Calculated properties

At the SCAN level, monoclinic Sn4S5TeSe2 (Cm) shows a theoretical band gap E_g of 0.26 eV. At the PBE level, Fe3Ni3Si2 (Pmmm) (+2% biaxial strain in the (100) plane) shows a magnetization M of 0.80 μB/atom.